ordered Sc0.5Al0.5N in P4/mmm, tetragonal, (110) surface plane, film thickness 12.9 Å / GGA-PBEsol / average nearest-neighbor distance 2.085 Å / slab thickness d between the centres of the outermost atoms 10.83 Å / minimum distance between any two atoms 1.975 Å
α-MoSi2 in I4/mmm, (001) surface, 7.8 Å film / GGA-PBEsol / average nearest-neighbor distance 2.524 Å / slab thickness d between the centres of the outermost atoms 6.270 Å / minimum distance between any two atoms 2.508 Å
PbGeSSe in Pmn21, (110) surface, 7.6 Å film / GGA-PBEsol / average nearest-neighbor distance 2.608 Å / slab thickness d between the centres of the outermost atoms 6.871 Å / minimum distance between any two atoms 2.510 Å
AsAuP2Se7 in C2, monoclinic, free-standing 2D crystal, 1L / PBE+D3(BJ) / average nearest-neighbor distance 2.247 Å / geometric thickness (center to center of the outermost atoms) 3.670 Å / lattice parameter a 6.338 Å / b 8.285 Å
HgY in Pm-3m, cubic, (110) surface plane, film thickness 13.0 Å / r²SCAN / average nearest-neighbor distance 3.167 Å / slab thickness d between the centres of the outermost atoms 10.44 Å / minimum distance between any two atoms 3.155 Å
Bi3SbTe6, free-standing 2D crystal / GGA-PBE / average nearest-neighbor distance 2.991 Å / geometric thickness (center to center of the outermost atoms) 6.556 Å / lattice parameter a 4.384 Å / b 10.98 Å / average distance from Sb to its 3 nearest neighbors 3.015 Å / average distance from Bi to its 3 nearest neighbors 3.025 Å
bcc W, (311) surface plane, film thickness 3.8 Å / GGA-PBE / average nearest-neighbor distance 2.458 Å / slab thickness d between the centres of the outermost atoms 2.872 Å / minimum distance between any two atoms 2.377 Å
AlTi in P-6m2, hexagonal, (11-20) surface plane, film thickness 5.7 Å / GGA-PBEsol / average nearest-neighbor distance 2.684 Å / slab thickness d between the centres of the outermost atoms 4.140 Å / minimum distance between any two atoms 2.646 Å